Simulation summary

SiH₃⁻ + SiH₃CH₂CH₂ fragmentation channel in DEA to gaseous (CH₂SiH₃)₂, parent molecule: 1,4-disilabutane; ωB97M-V//ωB97X-D3(BJ) (remark: not checked against measurements); thermochemical threshold energy at 0 K: 2.10 eV
the gas-phase ion-pair formation e⁻ + Mo(MeCp)(CO)(NO) → Mo(MeCp)(NO)⁻ + CO⁺ + e⁻; ωB97M-V//ωB97X-D3(BJ) (remark: not checked against measurements; the double hybrid and the other functionals disagree); thermochemical threshold energy at 0 K: 14.89 eV
gas-phase electron-impact dissociative ionization SnF(NH₂) + e⁻ → F⁺ + Sn(NH₂) + 2e⁻; r²SCAN-D4//ωB97X-D3(BJ) (remark: not checked against measurements); thermochemical threshold energy at 0 K: 22.77 eV
gas-phase dissociative ionization e⁻ + Ru(dmae)2 → Ru(dmae)⁺ + dmae + 2 e⁻, dmae: 2-dimethylaminoethoxo; ωB97M-V//ωB97X-D3(BJ) (remark: not checked against measurements; a ground state's spin is unsure); thermochemical threshold energy at 0 K: 10.84 eV
gas-phase electron-impact dissociative ionization e + RuH₂Cl → RuHCl⁺ + H + 2e; r²SCAN-D4//ωB97X-D3(BJ) (remark: not checked against measurements; a species has a lower, rearranged form); thermochemical threshold energy at 0 K: 10.94 eV
gas-phase dissociative ionization e⁻ + AlCl2(OSiMe3) → AlCl(OSiMe3) + Cl⁺ + 2 e⁻; r²SCAN-D4//ωB97X-D3(BJ) (remark: not checked against measurements); thermochemical threshold energy at 0 K: 17.98 eV
gas-phase dissociative ionization e⁻ + BCl2(StBu) → BCl(StBu)⁺ + Cl + 2 e⁻; PBE0-D3(BJ)//ωB97X-D3(BJ) (remark: not checked against measurements); thermochemical threshold energy at 0 K: 11.39 eV
reaction CoCl(NH₂)(g) + e⁻ → Co(NH₂)(g) + Cl⁻(g); B2GP-PLYP-D3(BJ)//ωB97X-D3(BJ) (remark: not checked against measurements; an electronic state is unsure); thermochemical threshold energy at 0 K: 1.18 eV
gas-phase ion-pair dissociation e⁻ + SbO₂F → SbOF⁺ + O⁻ + e⁻; ωB97M-V//ωB97X-D3(BJ) (remark: not checked against measurements; unsure, as CCSD(T) disagrees); thermochemical threshold energy at 0 K: 10.72 eV
gas-phase electron-impact dissociative ionization e + SiF₂(SH) → SiF(SH)⁺ + F + 2e; B2GP-PLYP-D3(BJ)//ωB97X-D3(BJ) (remark: not checked against measurements); thermochemical threshold energy at 0 K: 13.92 eV
gas-phase ion-pair formation e⁻ + SiH(NEt2)2 → Si(NEt2)2⁺ + H⁻ + e⁻; PBE0-D3(BJ)//ωB97X-D3(BJ) (remark: not checked against measurements); thermochemical threshold energy at 0 K: 8.32 eV
gas-phase dissociative ionization e⁻ + BMe3(NH3) → BMe2(NH3) + CH3⁺ + 2 e⁻; ωB97M-V//ωB97X-D3(BJ) (remark: not checked against measurements); thermochemical threshold energy at 0 K: 13.94 eV
SiH₃⁻ + SiCl fragmentation channel in DEA to gaseous Si(SiH₃)Cl; PBE0-D3(BJ)//ωB97X-D3(BJ) (remark: not checked against measurements); thermochemical threshold energy at 0 K: 1.06 eV
the gas-phase ion-pair formation e⁻ + ScH(vinyl)2 → Sc(vinyl)2⁺ + H⁻ + e⁻; ωB97M-V//ωB97X-D3(BJ) (remark: not checked against measurements); thermochemical threshold energy at 0 K: 7.98 eV
gas-phase dissociative electron attachment e⁻ + GeMe4 → GeMe3 + CH3⁻; B2GP-PLYP-D3(BJ)//ωB97X-D3(BJ) (remark: not checked against measurements); thermochemical threshold energy at 0 K: 3.45 eV
gas-phase dissociative electron attachment e⁻ + TiEtCl3 → TiEtCl2⁻ (rearranged) + Cl; ωB97M-V//ωB97X-D3(BJ) (remark: not checked against measurements; unsure, as CCSD(T) disagrees); thermochemical threshold energy at 0 K: 2.55 eV
gas-phase ion-pair dissociation e⁻ + SnH₃F → SnH₃⁺ + F⁻ + e⁻; ωB97M-V//ωB97X-D3(BJ) (remark: not checked against measurements); thermochemical threshold energy at 0 K: 9.23 eV
gas-phase dissociative electron attachment e⁻ + Si(O)HMe → Si(O)Me + H⁻; ωB97M-V//ωB97X-D3(BJ) (remark: not checked against measurements); thermochemical threshold energy at 0 K: 2.82 eV
gas-phase ion-pair formation e⁻ + GaCl2(StBu) → GaCl(StBu)⁺ + Cl⁻ + e⁻; ωB97M-V//ωB97X-D3(BJ) (remark: not checked against measurements); thermochemical threshold energy at 0 K: 7.62 eV
the gas-phase dissociative electron attachment e⁻ + TiCl2(NMe2)2 → TiCl2(NMe2)⁻ + NMe2; r²SCAN-D4//ωB97X-D3(BJ) (remark: not checked against measurements); thermochemical threshold energy at 0 K: 2.21 eV
gas-phase dissociative electron attachment e⁻ + AsH2(OEt) → AsH(OEt)⁻ + H; ωB97M-V//ωB97X-D3(BJ) (remark: not checked against measurements); thermochemical threshold energy at 0 K: 1.92 eV
gas-phase dissociative ionization e⁻ + ScCl2(NHMe) → ScCl(NHMe)⁺ + Cl + 2 e⁻; ωB97M-V//ωB97X-D3(BJ) (remark: not checked against measurements); thermochemical threshold energy at 0 K: 11.54 eV
dissociative electron attachment to gas-phase GaBr₃ yielding GaBr₂⁻ + Br; CCSD(T)//ωB97X-D3(BJ) (remark: not checked against measurements); thermochemical threshold energy at 0 K: 0.35 eV
the gas-phase dissociative ionization e⁻ + GeMe3I → GeMe3 + I⁺ + 2 e⁻; B2GP-PLYP-D3(BJ)//ωB97X-D3(BJ) (remark: not checked against measurements); thermochemical threshold energy at 0 K: 13.49 eV